PBEsol gives RhO2 [P42/mnm, No. 136] an atomic volume of 10 Å³ per atom.
PET-OMAD-S+D3(BJ) (machine-learned potential) predicts that Li8Se3O [Pm-3m, No. 221] has an atomic volume of 14 Å³ per atom.